First-principles data

At the GGA-PBEsol level, a substitutional titanium impurity at the tantalum site (Ti_{Ta}) (next to 4 As and 2 P) in Ta3Nb3AsP5 (space group #1) (1/12 substitution) shows a substitutional energy of -0.48 eV.
According to optB86b-vdW, a substitutional rubidium impurity at the barium site (Rb_{Ba}) in BaLa2O4 (space group #227) (1/4 substitution) (remark: doubtful: the moment doesn't fit the electron count, so bands are partly filled on this k-mesh) has a M_tot per cell of 0.649 Bohr magnetons and a maximum site-projected spin moment of 0.064 Bohr magnetons.
According to r²SCAN, Hf3ZrCN2 (space group #160) has a DOS within ~0.4 eV of E_F of 0.456 states/eV per atom.
At the HSE level, the (11-20) surface of KCrO2 (space group P63/mmc) (6.1 Å film) (remark: not the ground state) shows an electron affinity χ of 0.85 eV.
At the r²SCAN level, a neutral Sb vacancy in K2AuSb (space group Cmcm) (32-atom cell) shows a mean outward relaxation of the nearest neighbours around the defect of -0.168 Å and a max. displacement of host atoms of 0.306 Å.
According to GGA-PBEsol, Mn2Ga2Si (space group #164) has an E_f of -0.21 eV per atom.
According to PBEsol+D3, RbAgF2 (space group R-3m) has a hole effective mass m_h* harmonically averaged over directions of 4.233 mₑ.
According to HISS, a two-dimensional structure of 4H-AgI (number of layers: 1) has a calculated E_gap of 3.55 eV. In experiments on bulk AgI (wurtzite, P63mc), the band gap is 2.8 eV (300 K).